First-principles data

Within RPBE, Zn at the Σ9 symmetric tilt grain boundary with [1-10] tilt axis and (114) habit plane in fcc Rh (area per solute atom of 1.23 nm²) (remark: the same calculation in r2SCAN missed its lab check) is found to have a segregation energy from a substitutional site in bulk Rh (negative if bound) (most stable site) of -0.29 eV.